1. W(110) (clean surface), (cyclopentadienyl)tris(dimethylamido)hafnium adsorbed on a full inhibitor layer of (dimethylamino)trimethylsilane (bound by SiMe3(NMe2) → SiC5H14N* + ½ H2; 2.0 per nm²), less one molecule per cell,, lateral cell area: 1.48 nm²: rev-vdW-DF2//r2SCAN+rVV10 (remark: not checked against measurements) E_ads of the molecule (negative = bound) -1.85 eV
2. a-Si₃N₄ slab terminated by NH₂ (4.3 nm⁻²) and NH (4.3 nm⁻²), MoOF4 adsorbed, lateral cell area: 1.16 nm²: HSE06-D3(BJ)//r2SCAN+rVV10 (remark: not checked against measurements; an electron probably moves on adsorption; one patch of a glass that a learned potential made; the slab has a lower form) E_ads of the molecule (negative = bound) -1.61 eV